Simulation summary

We ran HSE06 on a (11-20)-oriented LuTeH surface in P-6m2, hexagonal (t_film = 9.6 Å) and found that its electron affinity is 3.12 eV.
We ran HSE06 on a (1 1 0)-oriented La3NPSb surface in P21/m, monoclinic (t_film = 11.5 Å) and found that its electron affinity is 2.87 eV.